{"compound": "180° ferroelectric domain wall on (100) in tetragonal PbTi0.500Hf0.500O3", "system": "one randomly disordered 180-site structure", "method": "LDA on r2SCAN+rVV10 geometries", "remark": "not checked against measurements; may not be converged with the cell's length", "mean barrier for the wall to move one step, held flat [mJ/m²]": 21}
{"compound": "gas-phase dissociative ionization e⁻ + ReO2Me → Re(O)Me + O⁺ + 2 e⁻", "method": "B2GP-PLYP-D3(BJ)//ωB97X-D3(BJ)", "remark": "not checked against measurements", "thermochemical threshold energy at 0 K [eV]": 20.71}
{"compound": "RuCl(CO)(ads) on RuAl(100) with Al termination", "method": "rev-vdW-DF2", "net Bader charge on the adsorbate [e]": -2.12, "work function change on adsorption (one adsorbate per 1.07 nm²) [eV]": 1.12, "highest harmonic wavenumber of the adsorbate [cm-1]": 1826}
{"compound": "(001) slab in vacuum with 6 cation layers cleaved from bulk θ-Al2O3 (space group C2/m)", "system": "11.8 × 2.9 × 5.6 Å cell setting, bare surfaces, lateral lattice parameters relaxed, areas from the unrelaxed slab", "method": "r2SCAN on r2SCAN+rVV10 geometries", "remark": "not checked against measurements", "energy of the crystal that it was cut from relative to the bulk α (corundum, R-3c) phase [meV per cation]": 54.6}